Calculated properties

## LiNd$_{4}$AgO$_{8}$ (space group Cmmm)
DFT-r2SCAN results
energy offset between the first and second valence bands: 0.00 eV

## YInS$_{3}$ (space group R$\bar{3}$)
DFT-r2SCAN results
energy offset between the first and second valence bands: 0.00 eV

## spinel CdIn$_{2}$Se$_{4}$
r²SCAN+rVV10 results
energy offset between the first and second valence bands: 0.00 eV

## PtTeCl$_{2}$ (space group P2$_{1}$/m)
r²SCAN+rVV10 results
energy offset between the first and second valence bands: 0.39 eV

## CaBiO$_{3}$ (space group R3)
DFT-r2SCAN results
energy offset between the first and second valence bands: 0.86 eV

## Cs$_{3}$VO$_{3}$S (space group P2$_{1}$/m)
r²SCAN+rVV10 results
energy offset between the first and second valence bands: 0.00 eV

## Cd$_{2}$ZnTe$_{3}$ (space group Cc)
r²SCAN+rVV10 results
energy offset between the first and second valence bands: 0.00 eV

## C$_{22}$H$_{28}$N$_{2}$O$_{2}$S$_{2}$ (space group C2)
r²SCAN+rVV10 results
energy offset between the first and second valence bands: 0.02 eV

## BaHfSi2O7 (space group C2)
DFT-r2SCAN results
energy offset between the first and second valence bands: 0.02 eV

## PbPtO2 (space group Imma)
DFT-r2SCAN results
energy offset between the first and second valence bands: 1.72 eV

## CaSnF$_{6}$ (space group P312)
DFT-r2SCAN results
energy offset between the first and second valence bands: 0.00 eV

## K$_{2}$Mo$_{3}$O$_{10}$ (space group C2/c)
DFT-r2SCAN results
energy offset between the first and second valence bands: 0.04 eV

## C$_{8}$H$_{18}$Cu$_{2}$I$_{2}$N$_{2}$ (space group P2$_{1}$/c)
r²SCAN+rVV10 results
energy offset between the first and second valence bands: 0.00 eV

## KTlIn2Cl8 (space group I-4)
r²SCAN+rVV10 results
energy offset between the first and second valence bands: 0.49 eV

## Ag2MgSnS4 (space group I-4)
DFT-r2SCAN results
energy offset between the first and second valence bands: 0.13 eV

## KSiSe$_{3}$ (space group P$\bar{1}$)
r²SCAN+rVV10 results
energy offset between the first and second valence bands: 0.22 eV

## KTl$_{3}$Be$_{2}$F$_{8}$ (space group P$\bar{3}$m1)
DFT-r2SCAN results
energy offset between the first and second valence bands: 0.00 eV

## Cs2Pb3F8 (space group C2/m)
DFT-r2SCAN results
energy offset between the first and second valence bands: 0.10 eV

## Ag$_{2}$In$_{2}$Te$_{3}$S (space group C2)
r²SCAN+rVV10 results
energy offset between the first and second valence bands: 0.05 eV

## C$_{7}$H$_{12}$O$_{10}$PbS (space group P$\bar{1}$)
r²SCAN+rVV10 results
energy offset between the first and second valence bands: 0.14 eV

## TlAlTiO$_{4}$ (space group Imm2)
DFT-r2SCAN results
energy offset between the first and second valence bands: 0.05 eV

## CeAg2ZnF8 (space group P-1)
DFT-r2SCAN results
energy offset between the first and second valence bands: 0.00 eV

## SrSe$_{3}$ (space group P$\bar{4}$2$_{1}$m)
r²SCAN+rVV10 results
energy offset between the first and second valence bands: 0.00 eV

## AgCdAlF$_{6}$ (space group P$\bar{3}$1c)
DFT-r2SCAN results
energy offset between the first and second valence bands: 0.00 eV